Simulation summary

r2SCAN run on antiperovskite Eu₃SnO finished: largest atomic magnetic moment = 6.68 Bohr magnetons, spontaneous magnetization = 1.95 T, magnitude of the spin polarization at the Fermi level = 97 %, ferromagnetic stabilization energy relative to the lowest competing magnetic order = 27 meV per magnetic atom
r2SCAN run on ZrAl₂Ge (space group I4̄m2) finished: E_f = -0.4 eV/atom
G0W0 from r²SCAN (with r²SCAN's spin-orbit coupling added) run on In₂SiS₃ (space group P1̄) finished: minimum vertical band gap from one-shot GW with spin-orbit coupling = 2.61 eV, calculated minimum direct gap minus fundamental gap from G0W0 with spin-orbit coupling = 0.22 eV
r2SCAN run on Sc₂BiSe (101̄0) surface (space group P6̄m2) (remark: on the Bi side of (10−10), N next to Sc, H to Bi and Sc) finished: r2SCAN activation energy for dissociation of adsorbed NH₃ = 0.79 eV, energy of the NH₃ dissociation transition state with the r2SCAN functional = -0.567 eV, NH₃ dissociated-state energy with the fragments next to each other (r2SCAN meta-GGA) = -1.50 eV
r2SCAN run on cubic MgO₂ finished: ρ = 3.33 g/cm^3, signed distance to the hull of all other phases (positive above) = 120 meV per atom, cohesive energy = 4.33 eV/atom [experiment: density 3.3 g/cm³, cohesive energy 303.6 kcal/mol, or 4.388 eV per atom (single crystal, atomization enthalpy at 298.15 K)]
r²SCAN+D4 run on GeAs₂ (space group Pbam) finished: exfoliation energy per unit area = 18.9 meV/Å^2, ionisation energy of a free-standing layer = 5.404 eV, net magnetic moment per unit area of a freestanding monolayer = 0 μB per nm², calculated ΔE (lowest direct gap − fundamental gap, free-standing 1L) = 0.01 eV, calculated Eg(monolayer) − Eg(bulk) = 0.54 eV
RPBE run on FeCo₃B₄ (012) surface (space group Pm) (remark: on the FeCoB2 side of (012), next to B, Co and Fe) finished: final-state energy EFS for H₂ dissociation (adjacent fragments, RPBE) = -0.52 eV
r2SCAN run on ThSc₂Fe₉ (0001) surface (space group R3̄m) finished: work function Φ = 3.2 eV
HSE06 run on LaZrSbO₆ (space group P312) finished: calculated band-gap energy = 5.1 eV
HSEsol run on YCuW₂O₈ (space group P2/c) finished: calculated band-gap energy = 2.3 eV
r2SCAN run on Ruddlesden-Popper Ca₂MnO₄ (space group I4₁/acd) finished: E_f = -2.8 eV/atom
evGW0 from r²SCAN run on AlSiCN (space group P3m1) finished: lowest direct quasiparticle bandgap at the evGW₀ level = 6.00 eV
r²SCAN+rVV10 run on Sc₃As₂Se (space group P3̄m1) finished: shear elastic modulus = 63 GPa, elastic modulus (E) = 153 GPa
r²SCAN+rVV10 run on CaSiO3 (space group P21/c) finished: E_f = -3.3 eV/atom [experiment: CaSiO3 (phase not stated): formation enthalpy -1584 kJ/mol (298 K)]
G0W0 from r²SCAN (with r²SCAN's spin-orbit coupling added) run on Sr4Zr3O10 (space group Pbca) finished: minimum vertical band gap from one-shot GW with spin-orbit coupling = 5.99 eV, calculated minimum direct gap minus fundamental gap from G0W0 with spin-orbit coupling = 0.06 eV
r2SCAN run on orthorhombic PdS₂ finished: E_f = -0.3 eV/atom [experiment: formation enthalpy -19.4 kcal/mol (298 K)]
optB86b-vdW run on 1T-MoS2 (space group P-3m1) finished: ρ = 5.02 g/cm^3, signed distance to the hull of all other phases (positive above) = 270 meV per atom, total DOS at the Fermi energy = 0.42 per eV per atom [experiment: MoS2 (2H1, P63/mmc): density 4.998 g/cm³ (calculated from cell data, X-ray)]
r²SCAN+rVV10 run on Hg₂Cd₂ZnTe₅ (101̄) surface (space group C2) finished: surface energy σ = 0.4 J/m^2
r²SCAN+rVV10 run on Sr₃Al₃N₅ (space group P1̄) finished: shear elastic modulus = 58 GPa, elastic modulus (E) = 149 GPa
r²SCAN+rVV10 run on Cs₃Mg₂Cl₇ (101) surface (space group I4/mmm) finished: surface energy σ = 0.3 J/m^2
r2SCAN run on Pd₅Ag₂Bi (space group I4/mmm) finished: V/N = 17 Å³/atom
r2SCAN run on Y₂InAl₂ (space group Cmmm) finished: magnetization M = 0.0 μB/atom
r²SCAN+rVV10 run on Ca₃Ni₂Al₉ (031) surface (space group Immm), no spin finished: work function Φ = 3.6 eV
r2SCAN run on Zr₂Zn₃Al (111) surface (space group Pmm2) finished: adsorption energy of the undissociated NH₃ molecule with the r²SCAN meta-GGA = -1.27 eV
r²SCAN+rVV10 run on Hg₃Cd₈CrTe₁₂ (space group P1) finished: shear elastic modulus = 10 GPa, elastic modulus (E) = 28 GPa
HSE06 run on ZrBe₈Si₇As₄P₁₂ (space group P1) finished: calculated band-gap energy (incl. SOC) = 1.71 eV, ρ = 3.05 g/cm^3, signed distance to the hull of all other phases (positive above) = 85 meV per atom
RPBE run on ReFeSi (100) surface (space group Pm) finished: ΔE_O (RPBE) = -0.39 eV, ΔE_C (RPBE) = 2.49 eV, ΔE_C* − ΔE_O* (RPBE) = 2.874 eV
r2SCAN run on Gd₂₄Ga₇AlO₄₈ (space group Cm) (remark: the magnetic order is undecided) finished: largest atomic magnetic moment = 6.86 Bohr magnetons, spontaneous magnetization = 0.00 T, ferromagnetic stabilization energy relative to the lowest competing magnetic order = -3 meV per magnetic atom
r²SCAN+rVV10 run on Nb₅S₂ (space group I4/mmm) finished: ρ = 7.32 g/cm^3, signed distance to the hull of all other phases (positive above) = 48 meV per atom, cohesive energy = 6.39 eV/atom, total DOS at the Fermi energy = 0.68 per eV per atom
r²SCAN+rVV10, against HSE06's band edges run on Bi₄Te₃Se₃ (space group R3m), point defect Niᵢ finished: donor energy level below the bottom of the conduction band = 0.02 eV, ionisation energy of the defect's deepest level with respect to the closer band edge = 0.31 eV
r2SCAN run on MoAlSi (space group P3₂12) (remark: −0.78 eV and −1.05 eV on other faces) finished: r2SCAN Ead(H₂O) = -0.81 eV
HSE06, as a correction to r²SCAN run on Bi2Si3O9 (space group P63/m), (0001) surface finished: EA (HSE06) = 0.17 eV, E_vac − E_VBM (HSE06) = 5.44 eV